{"formula": "Fe2Ba2O5", "sg": "P4/mmm, tetragonal", "case": "magnetic moments in a 90° spiral", "xc": "PBEsol+U", "remark": "doubtful", "energy relative to the FM-initialized state [meV per Fe atom]": -107.6}
{"formula": "SnTiZrS6", "sg": "R3, rhombohedral", "xc": "r2SCAN+D3(BJ)", "theoretical direct band gap [eV]": 1.079}
{"formula": "Cu6CoPt", "sg": "P4/mmm, tetragonal", "case": "biaxially strained by +2.4% in the (001) plane", "xc": "EAM (force field)", "energy relative to the unstrained structure [meV atom⁻¹]": 4.770, "average in-plane stress (tensile positive) [GPa]": 2.488}
{"formula": "PdRhO2 delafossite", "case": "-2.4% uniaxial strain parallel to [0001]", "xc": "MACE-MPA-0 (machine-learned potential)", "V/N [Å^3/atom]": 13}